- In3AlAs4 (space group P-43m), interstitial Au, an ordered alloy: r2SCAN+rVV10 Bader charge of the Au atom in charge state +1 -0.48 e
- Pt(111), with a quarter layer of O in fcc hollows (2×2), reacted SiMe3Cl (split into C3H9Si (on O) and Cl (on Pt)), coverage 0.94 per nm²: r2SCAN on r2SCAN+rVV10 geometries (remark: other products may be lower) work function with the adsorbate present 5.32 eV
- (2×1)-reconstructed Ge(100) surface with one Ge–OH and one Ge–H per dimer, all Ge–OH on the same side of the row, F atom (bonded to Ge of the surface; F-surface Ge 1.80 Å) of reacted ClF3 (split into ClF (with no bond to the surface) and 2 × F (on Ge)), surface coverage 0.78 nm⁻²: HSE06 ΔSCF on r2SCAN+rVV10 geometries (remark: other products may be lower) F 1s binding energy (referenced to the vacuum level of the adsorbate-free surface, calibrated to one measured line) 689.28 eV
- bare anatase TiO2(101), C atom (bonded to O and 2 C) of intact adsorbed acetone, coverage 0.86 per nm²: r2SCAN+rVV10 d_C-O 1.23 Å, bonded C–C distance 1.49 Å, height above the topmost non-hydrogen atom of the adsorbate-free surface 2.0 Å
- Cl–Si(111) (one Si–Cl bond per top-layer atom), reacted AlMe2(OiPr) (split into C4H10AlClO (with Cl from the slab, with no bond to the surface) and CH3 (on Si)), surface coverage 0.87 nm⁻²: r2SCAN on r2SCAN+rVV10 geometries (remark: other products may be lower) adsorption-induced vacuum level shift ΔE_vac (relative to the surface without adsorbate) -0.16 eV
- hydroxylated α-Al2O3(0001), with 15.3 bridging OH per nm², reaction O-H* + SiH3Cl → O-SiH3* + HCl (first ligand exchange), computational cell spanning 1.37 nm^2: r2SCAN+rVV10 d_Si–O (newly formed bond, final state) 1.62 Å
- m-hafnium oxide, nearest-neighbor Ca(Hf)–S(O) pair, charge -1, spin 1/2, on the O site with 3 Hf at a mean 2.08 Å, about C1 symmetry, nucleus: Hf with 6 O at 2.03 to 2.20 Å and 1 S at 2.47 Å, 2.47 Å from the atom with the most spin: PBEsol on HSE06 geometries (remark: this charge is never the stable one; the isotropic part lacks core polarization) ¹⁷⁷Hf isotropic hyperfine parameter a_iso -10.7 MHz, ¹⁷⁷Hf anisotropic hyperfine parameter b (A∥ = a + 2b) -0.52 MHz
- baddeleyite (zirconia), nearest-neighbor Ge(Zr)–Ta(Zr) pair, charge 0, spin 1/2, about C1 symmetry, nucleus: O with 3 Zr at 2.09 to 2.18 Å, 2.54 Å from the atom with the most spin: r2SCAN on HSE06 geometries (remark: this charge is never the stable one) ¹⁷O quadrupolar coupling constant CQ -1.29 MHz, spin-up minus spin-down electron count in the atom's Voronoi cell 0.046 electrons
- W(110), with half a layer of O in threefold hollows (2×1), band of the antisymmetric W-O stretch of O bonded to Si and three W (the higher in wavenumber of 2 such; one mode per cell) at the reacting site after the step SiMe3(NMe2) → SiMe3* + NMe2*, 1.1 nm² cell: rev-vdW-DF2 (remark: such values missed their lab check in r2SCAN+rVV10; the product may have lower forms) harm. freq. 432 cm-1
- aqueous oxidation of the Si-H bond of Si(SiH3)F2-H (a cluster model of silicon) by H2O2 with F⁻, microsolvated by 3 additional waters, 1 M etchant with its components preassociated, oxidation via a stepwise route: r2SCAN-D4/SMD//B3LYP-D4 (remark: this method missed its lab check) G(reactant complex) − G(separated reactants) at 25 °C 16.1 kJ mol⁻¹, Gibbs free energy of the first transition state (Si-O bond formation and H transfer) relative to the separated reactants at 25 °C 24.1 kJ mol⁻¹, ΔG of the adduct intermediate with respect to the separate reactants at 25 °C -2.5 kJ mol⁻¹, Gibbs energy of the second transition state relative to the separated reactants (Si-F forms, H-O forms, Si-H breaks, O-O breaks and H transfer, 25 °C) 7.0 kJ/mol, product-complex free energy at 25 °C, referenced to the free reactants -471.3 kJ mol⁻¹
- CaF2 (space group Fm-3m), interstitial Pd: DFT-r2SCAN Bader charge of the Pd atom in charge state +2 1.20 e, Bader charge of the Pd atom in charge state +1 0.69 e, Bader charge of the Pd atom in charge state 0 0.10 e, Bader charge of the Pd atom in charge state -2 -1.12 e
- single Si adatom on diamond(111) passivated by one H per top-layer C atom: r2SCAN+rVV10 d_min(adatom–H) at the saddle point of the lowest-energy hopping path 2.38 Å, height above the topmost atom of the clean surface at the saddle point of the lowest-barrier hop 2.04 Å, Bader charge at the transition state for the most favourable hop -0.05 e, size of the adatom's Hirshfeld spin moment at the activated state of the easiest hop 1.75 Bohr magnetons